First-principles data

[rev-vdW-DF2//r2SCAN+rVV10] bare monoclinic HfO2(001), etch step (*Cl)3(*O)(*OH)HfCl → the surface without it + HfCl4(g) (HfCl4 leaving; once the site has reacted with 4 HCl), 1.06 nm² cell (remark: not checked against measurements; the surface is metastable, as it has a lower form): overall reaction energy to the desorbed products = 1.15 eV, desorption energy (E_des) of the gas-phase product = 2.24 eV
[transition-state theory on ωB97M-V//r2SCAN+rVV10] non-crystalline SiO2 with 4.1 surface OH groups per square nanometer, reaction O-H* + Ru(EtCp)2 → O-Ru(EtCp)* + EtCpH (Ru(EtCp)2 = bis(ethylcyclopentadienyl)ruthenium) at a full inhibitor layer of (3-aminopropyl)triethoxysilane (bound by APTES + H* → SiC7H18NO2* + C2H6O; 1.4 per nm²), less one molecule per cell,, 1.45 nm² cell, gas at 10 Pa (remark: not checked against measurements; one patch of a glass that a learned potential made; the slab has a lower form; with estimated vibrations): Arrhenius activation energy of the reaction from the adsorbed state at 250 °C = 2.75 eV, common logarithm of the forward reaction rate coefficient (per second, from the adsorbed state) at 250 °C = -15.4, common logarithm of the rate coefficient for the reverse process (per second) at 250 °C = 3.5, E_A (Arrhenius) for volatile product desorption at 250 °C = 1.40 eV, log10 of the desorption rate constant of the gaseous product in s⁻¹ at 250 °C = 4.3, log10 of the gross forward rate per site in s⁻¹ at 250 °C, not corrected for the reverse reaction = -18.1
[r2SCAN with HSE06 band edges] 4H-SiC, point defect Ar(i), with the pure elements as reservoirs (remark: a lower state may be missing; not checked against measurements): formation energy for E_F in the middle of the band gap = 13.59 eV, defect charge state q (E_F at midgap) = 1 e
[B3LYP-D4/C-PCM] the second transition state in the aqueous cleavage of the Ga-O bond of Ga(OH)2(H2O)-OGa(OH)2(H2O) (a cluster model of Ga2O3) by Cl⁻, 3 further explicit waters, etchant at 1 mol/L, a path on which the metal first binds the new group; at this point: Ga-O breaks: distance between the central Ga and the leaving O = 2.646 angstrom, abs(ν_imag) = 90 cm^-1
[r2SCAN] amorphous InGaZnO4, O atom (bonded to 1 In and 2 Zn; to 2 In and 2 Zn without the defect; 2.67 Å from the defect) at interstitial H (charge -1; as H on metal; nearest metals Zn at 1.8 Å, In at 1.8 Å, In at 2.6 Å, In at 3.2 Å and Ga at 3.3 Å) (remark: not checked against measurements; a learned potential made the glass; usually not the lowest form at this charge; includes a lasting rearrangement of the glass; without the cell's charged background, about 0.2 eV higher per unit of positive charge; with the core hole its sign may differ): O 1s binding energy shift without final-state effects, relative to the O average in the defect-free film = -0.39 eV, ΔE_B(O 1s, initial state) with respect to the same site in the defect-free cell = -0.51 eV
[r2SCAN on r2SCAN+rVV10 geometries] a-SiBCN containing 8 at.% H (Si28B24N54C8H10 cell), reaction Si-C + H2O → Si-OH + H-C of one molecule with one Si-C bond, mean over 3 typical bonds (remark: the same calculation in r2SCAN+rVV10 missed its lab check on reaction energies; the glass is a bond-switching model; this glass's gap and easiest reactions may be those of defects; many such bonds gave no path; at some sites the attacked bond doesn't fully break): net reaction energy E_rxn (reference: molecule in vacuum and empty glass matrix, negative values favorable) = 1.89 eV
[CCSD(T)//ωB97X-D3(BJ)] gas-phase dissociative electron attachment e⁻ + PMe → P + CH3⁻ (remark: not checked against measurements): reaction threshold energy from thermochemistry at 0 K = 2.56 eV
[transition-state theory on optB88-vdW//r2SCAN+rVV10] pristine Ru(0001), reaction HfCp(NMe2)3 → C11H22HfN3* + H* (by C-H scission; HfCp(NMe2)3 = (cyclopentadienyl)tris(dimethylamido)hafnium) at a full inhibitor layer of diethyl sulfide (bound by Et2S → C2H5S* + C2H5*; 2.5 per nm²), 1.57 nm² cell, gas at 10 Pa (remark: not checked against measurements; an unconfirmed saddle; assumes that the H is carried off; the inhibitors move aside, over an unknown barrier; with estimated vibrations): log10 of the site-normalised net rate (s⁻¹) at 150 °C, parallel reactions not considered = -7.1, log10 of the site-normalised net rate (s⁻¹) at 250 °C, parallel reactions not considered = -7.1, log10 of the site-normalised net rate (s⁻¹) at 350 °C, parallel reactions not considered = -7.1
[HSE06 on r2SCAN geometries] amorphous In-Zn-O with In:Zn = 1:3, O atom (bonded to 1 In and 3 Zn at 1.95 to 2.21 Å), defect-free, quenched sample 2 (remark: such values missed their lab check; a learned potential made the glass): oxygen-17 quadrupolar coupling C_Q = -2.32 MHz
[r2SCAN+rVV10] non-crystalline Ta2O5 with 4.7 surface OH groups per square nanometer, reaction O-H* + MoO2Cl2 → O-MoO2Cl* + HCl at a full inhibitor layer of bis(dimethylamino)dimethylsilane (bound by SiMe2(NMe2)2 + H* → SiC4H12N* + C2H7N; 3.1 per nm²), less one molecule per cell,, 1.27 nm² cell (remark: one patch of a glass that a learned potential made; the slab has a lower form): q_Bader of the reacting O atom at the transition state = -1.20 e, q_Bader of the reacting H atom at the transition state = 0.53 e, q_Bader of the reacting Mo atom at the transition state = 2.56 e, q_Bader of the reacting Cl atom at the transition state = -0.57 e
[r2SCAN] germanium-doped ZrO2 in the polar Pca2_1 phase, Ge on 6.25% of cation sites, (001) film at 0% biaxial strain, one quasi-random Zr30Ge2O64 cell, uniform polarization reversal with the polar and spacer layers swapping roles (remark: not checked against measurements): polarization reversal barrier = 14.5 meV per formula unit, total energy change on polarization reversal with the dopant configuration frozen = 0.0 meV per formula unit, c-axis spontaneous polarization, half the polarization change on switching = 40.1 μC cm⁻²
[LAK on r2SCAN geometries] Lu-doped ZnO (P63mc, 6.25% of Zn sites substituted, 2.6×10²¹ cm⁻³), periodic array of neutral dopants, at the undoped r2SCAN lattice, no spin-orbit coupling (remark: not checked against measurements): E_F − E_CBM of the pure host at equal electron concentration with a homogeneous compensating background charge = 1.746 eV